First-principles data

Within GAM, orthorhombic Cs₂MgZnTl₂F₈ [Amm2] is found to have an electron effective mass of 0.61 m0.
cubic Sc₄As₃Se [Pm3̄m] was studied in r2SCAN meta-GGA, where its bulk modulus B equals 93 GPa.